interstitial H at the Σ5 (310)[001] symmetric tilt grain boundary in bcc Mo, one H atom per 0.31 nm² of GB area, tension normal to the GB at 0 K, lateral lattice parameters fixed, 52-site bicrystal, minimum width 5.2 Å, GB spacing 13 Å, strain relative to the length of the clean bicrystal by r2SCAN (remark: not fully relaxed) -> maximum void radius (center to nearest nucleus) at 12% strain 2.6 Å, largest lateral slip between neighbouring atoms (at 12% strain) 1.8 Å
Te in place of Cu at a Σ5 symmetric tilt grain boundary in FCC Cu (boundary plane (310), tilt axis [001]), one Te atom per 0.20 nm² of GB area, tension normal to the GB at 0 K, lateral lattice parameters fixed, 40-site bicrystal, minimum width 3.6 Å, GB spacing 12 Å, strain relative to the length of the clean bicrystal by r2SCAN (remark: not fully relaxed) -> maximum void radius (center to nearest nucleus) at 18% strain 2.6 Å, largest lateral slip between neighbouring atoms (at 18% strain) 0.6 Å